DFT results

Crystal, Space group, System, Theory, Remark, Result
"Cl-covered Si(001)-2×1, strained by −3.0% in its plane", -, "reaction C (second layer) + Si (top layer) → C (top layer) + Si (second layer) (direct exchange between the top two layers; the two bonded atoms swap places directly, with no adatom or vacancy to help), 2.22 nm² cell", r2SCAN+rVV10, -, zero-point correction to the activation barrier -0.04 eV; zero-point correction to the reaction energy 0.00 eV
amorphous Si3N4 with 4.3 NH2 and 4.3 NH per nm², -, "inhibitor layer of CF3C2H4SH (bound by CF3C2H4SH + NH2* → C3H4SF3* + NH3), 1.16 nm² cell", ωB97M-V//r2SCAN+rVV10, r2SCAN+rVV10 missed its lab check on layers' densities and losses; one patch of a glass that a learned potential made; the slab has a lower form; this layer may not form, saturation coverage (until sites run out or further molecules gain over 0.6 eV less than the first) 3.4 molecules per nm²
aqueous cleavage of the Al-N bond of [Al(OH)3-NH2]⁻ (a cluster model of AlN in an alkali) by HF with H3O⁺, -, "reactants plus 3 explicit H2O, preformed etchant complex conc. 1 M, incoming group attaches to the metal first", ωB97M-V/SMD//B3LYP-D4, this method missed its lab check; includes the metal's uptake of water; the metal may hold too few waters, electronic energy of the reactant complex relative to the separated reactants -220.3 kJ/mol; electronic energy of the first transition state relative to the separated reactants (Al-F forms and 3 H transfers) -187.7 kJ/mol; electronic energy of the intermediate relative to the separated reactants (with the bond whole and a new group other than water on the metal) -254.0 kJ/mol; electronic energy of the second transition state relative to the separated reactants (Al-N breaks) -209.9 kJ/mol; electronic energy of the product complex relative to the separated reactants -265.9 kJ/mol
one In-for-Si substitution 0.5 Å deep in tetragonal MoSi₂(112) with Si termination, -, -, RPBE on rescaled rev-vdW-DF2 geometries, the same calculation in rev-vdW-DF2 missed its lab check on pure metals, "substitution energy (In taken from gaseous InH3 minus 3/2 H2, Si returned to solid Si) -1.38 eV; segregation energy (from the like site 4.4 Å deep, negative if this site is favored) -2.01 eV"
the gas-phase reaction GaMe2(nPr) → GaHMe2 + propene, -, -, r2SCAN-D4//PBE0-D3(BJ), the same calculation in ωB97M-V missed its lab check, activation enthalpy at 298 K (one step) 118.4 kJ/mol
gaseous CoCp(CO)(PH3), -, name: carbonyl(cyclopentadienyl)(phosphine)cobalt, ωB97X-D3(BJ), -, Hirshfeld charge on the Co atom -0.07 e; Hirshfeld charge on the cyclopentadienyl ligand -0.02 e; Hirshfeld charge on the carbonyl ligand -0.08 e; Hirshfeld charge on the phosphine ligand 0.17 e
Si2N2O, Cmc21, "interstitial H, net spin 1 μB at charge 0 and 0 μB at charge -1", HISS, one charge is never the lowest (negative U); one vibration describes it poorly; such values missed their lab check, "Huang Rhys factor (charge 0, from the geometry of charge -1) 50; effective phonon energy (charge 0, along the 0/-1 configuration coordinate) 51 meV; Huang Rhys factor (charge -1, from the geometry of charge 0) 22; effective phonon energy (charge -1, along the 0/-1 configuration coordinate) 106 meV; emission width at 0 K (hole capture at charge -1) 0.67 eV"
gas-phase reaction InMe2Ph → InMe2 + Ph, -, -, ωB97M-V//PBE0-D3(BJ), not checked against measurements, bond dissociation enthalpy at 298 K 315.0 kJ/mol; Gibbs energy of reaction at 298 K and 1 bar 262 kJ/mol; Gibbs energy of reaction at 500 K and 1 bar 224 kJ/mol; Gibbs energy of reaction at 700 K and 1 bar 186 kJ/mol
gaseous CdO, -, name: cadmium monoxide, ωB97M-V//ωB97X-D3(BJ), spin-contaminated; the neutral has a lower form, change in the cation's energy on relaxing from the neutral's geometry -0.04 eV
amorphous TiO₂ film surface with an areal OH density of 4.1/nm², -, "reaction MoOCl4 → MoOCl3* + Cl*, A = 1.46 nm², P = 10 Pa", transition-state theory on rev-vdW-DF2//r2SCAN+rVV10, this method missed its lab check on sticking probabilities; a lower path may exist; one patch of a glass that a learned potential made, log10 of the rate constant of the reaction from the adsorbed state in s⁻¹ (250 °C) 7.0
cubic rocksalt (B1) AlN with 8.33% lanthanum substitution on the cation sublattice, -, "0 GPa, Al₄₄La₄N₄₈ quasirandom supercell, single configuration", r2SCAN+rVV10, this method missed its lab check, energy relative to the wurtzite phase 446.2 meV per formula unit
amorphous InGaZnO4 of low density (5.53 g/cm³), -, "O atom (bonded to 2 In and 1 Ga; 1.93 Å from the defect) at an O vacancy (charge 0; the missing O was bonded to 2 In and 1 Ga; nearest metals Ga at 1.2 Å, In at 1.8 Å, In at 2.6 Å, Ga at 3.3 Å and Zn at 3.6 Å)", r2SCAN, not checked against measurements; a learned potential made the glass; with the core hole its sign may differ, initial-state O 1s binding-energy shift (relative to its element's mean in the defect-free film) 0.05 eV; initial-state O 1s binding-energy shift (relative to the same atom without the defect) 0.07 eV
Re₃N, "P6̄m2, no. 187", -, RPBE + Boltzmann transport, the same calculation in r2SCAN missed its lab check, "electron mean free path at 295 K, as ρλ over the phonon-limited resistivity (along a) 5.82 nm; electron mean free path at 295 K, as ρλ over the phonon-limited resistivity (along c) 5.49 nm; current-weighted electron mean free path at 295 K (along a) 6.34 nm; current-weighted electron mean free path at 295 K (along c) 5.71 nm"
one F atom replacing one O atom in amorphous In-Ga-Zn oxide (In:Ga:Zn atomic ratio 3:2:1), -, "O site with d(O–Zn) = 2.01 Å and d(O–In) = 2.04, 2.10 Å in the defect-free cell", DD-PBE0, a learned potential made the glass; not checked against measurements; one site in one model, "reaction energy of filling the O vacancy (negative if favourable) (from ½F2, charge 0 when empty and +1 when filled, Fermi level at the conduction band minimum) -3.85 eV; reaction energy of filling the O vacancy (negative if favourable) (from ½F2, charge +2 when empty and +1 when filled, Fermi level at the conduction band minimum) -4.46 eV"
CH₂OH* → CH₂* + OH* on Ru/Si-terminated RuSi(110) with the CsCl structure, -, -, harmonic transition-state theory on r2SCAN+rVV10//rev-vdW-DF2, the same calculation in rev-vdW-DF2 missed its lab check on barriers, "log10 of the forward rate constant in s⁻¹ (200 °C) 8.6; log10 of the forward rate constant in s⁻¹ (300 °C) 9.4; log10 of the forward rate constant in s⁻¹ (400 °C) 9.9; log10 of the backward rate constant in s⁻¹ (300 °C, per site at unit coverages) 3.5"
Y-substituted wurtzite Al₀.₆₇Sc₀.₃₃N (4.17% cation-site substitution), -, "0 GPa, Al₃₀Sc₁₆Y₂N₄₈ quasirandom supercell, single configuration", PBEsol, -, longitudinal sound speed along c at open circuit 8.16 km/s